Computed values

* theta-Al2O3 (C2/m), Hf on Al's site next to N on O's site, in its lowest form at each charge: HSE (remark: not checked against measurements) variation in defect formation energy with Fermi level at the top of the valence band, charge state -2, isotropic volume change of -1.5% 315 meV, variation in defect formation energy with Fermi level at the top of the valence band, charge state -2, isotropic volume change of +1.5% -311 meV, formation energy at -2% (001) biaxial strain relative to the unstrained crystal, charge state -2, Fermi level at the valence band maximum 715 meV, formation energy at +2% (001) biaxial strain relative to the unstrained crystal, charge state -2, Fermi level at the valence band maximum -707 meV, change in defect formation energy at -1% strain under uniaxial stress along [100], charge state -2, Fermi level at the VBM 133 meV, change in defect formation energy at +1% strain under uniaxial stress along [100], charge state -2, Fermi level at the VBM -130 meV
* α-quartz SiO2 (P3_221), B_Si-K_i, lowest-energy configuration for each charge state: HSE (remark: the supercell may bias an open shell's anisotropy; not checked against measurements) variation in defect formation energy with Fermi level at the top of the valence band, charge state +1, isotropic volume change of -1.5% 106 meV, variation in defect formation energy with Fermi level at the top of the valence band, charge state +1, isotropic volume change of +1.5% -98 meV, formation energy at -2% (001) biaxial strain relative to the unstrained crystal, charge state +1, Fermi level at the valence band maximum 262 meV, change in defect formation energy at -1% strain under uniaxial stress along [100] for charge state +1, most favorable orientation, Fermi level at the VBM -4 meV, change in defect formation energy at +1% strain under uniaxial stress along [100] for charge state +1, most favorable orientation, Fermi level at the VBM -100 meV
* 4H-SiC, F_C-Ge_Si, lowest-energy configuration for each charge state: HSE (remark: not checked against measurements) ΔEf (q = 0) at a hydrostatic volume change ΔV/V0 = -1.5% 182 meV, ΔEf (q = 0) at a hydrostatic volume change ΔV/V0 = +1.5% -185 meV, E_form(ε_biax = -2%) − E_form(ε_biax = 0), (001) plane, q = 0 98 meV, E_form(ε_biax = +2%) − E_form(ε_biax = 0), (001) plane, q = 0 -258 meV, strain-induced shift in formation energy for the lowest-energy defect orientation, uniaxial stress along [100], -1% strain, q = 0 -93 meV, strain-induced shift in formation energy for the lowest-energy defect orientation, uniaxial stress along [100], +1% strain, q = 0 -106 meV
* zinc-blende GaAs (F-43m), Ru on Ga's site, in its lowest form at each charge: HSE variation in defect formation energy with Fermi level at the top of the valence band, charge state +1, isotropic volume change of -1.5% -22 meV, variation in defect formation energy with Fermi level at the top of the valence band, charge state +1, isotropic volume change of +1.5% 22 meV, ΔEf at -2% biaxial strain in the (001) plane, lowest-energy defect orientation, q = +1, EF = E_VBM 41 meV, ΔEf at +2% biaxial strain in the (001) plane, lowest-energy defect orientation, q = +1, EF = E_VBM 168 meV, change in defect formation energy at -1% strain under uniaxial stress along [110] for charge state +1, most favorable orientation, Fermi level at the VBM 50 meV, change in defect formation energy at +1% strain under uniaxial stress along [110] for charge state +1, most favorable orientation, Fermi level at the VBM 41 meV